When Ti2Nb4Mo8AlAg (No. 12) (+0.8% [100] uniaxial strain) is calculated with DFT (PBEsol), the mean atomic volume is 16 Å3/atom.